First-principles data

GGA-PBEsol run on SrPd4In [F-43m] finished: compression modulus = 117 GPa
MACE-MPA-0 (machine-learned potential) run on AlAgZr [P-6m2] finished: compression modulus = 93 GPa
r²SCAN run on ZrSc2SrO6 [P-3m1] finished: compression modulus = 152 GPa
GGA-PBEsol run on Zr5Hg [P4/mmm] finished: compression modulus = 102 GPa
r²SCAN run on CoW2 [Fmmm] finished: compression modulus = 304 GPa
GGA-PBEsol run on Co4As3PSeS3 [R3] finished: compression modulus = 160 GPa
r²SCAN run on Mo3Al5 [Cmmm] finished: compression modulus = 169 GPa
GGA-PBEsol run on Cu2PbSrAs2 [P-3m1] finished: compression modulus = 69 GPa
PET-OMAD-S (machine-learned potential) run on ZnCdMgS3 [P6_3mc] finished: compression modulus = 62 GPa
GGA-PBEsol run on IrPtCu [P4/nmm] finished: compression modulus = 262 GPa
GGA-PBEsol run on Ca3SbBr3 [Pm-3m] finished: compression modulus = 33 GPa
GGA-PBEsol run on Sr3Ba3As2PBr3 [Cm] finished: compression modulus = 30 GPa